NH₂/NH-terminated amorphous Si₃N₄ (4.3 NH₂/nm², 4.3 NH/nm²), band of the antisymmetric C-H stretch of CH3 bonded to N (the 2nd highest in wavenumber of 3 such; 4 modes per cell) at the reacting site after the step N-H* + Hf(NMe2)4 → N-Hf(NMe2)3* + HNMe2, 1.2 nm² cell by r2SCAN+rVV10 (remark: such values missed their lab check in r2SCAN+rVV10; one small patch, and a learned potential made the glass; the product may have lower forms) => minimum harmonic wavenumber among the band's modes 3029 cm-1, highest harmonic frequency in the band 3060 cm-1, harmonic IR band position for out-of-plane polarization 3056 cm-1, harmonic IR band position for light polarized parallel to the surface 3037 cm-1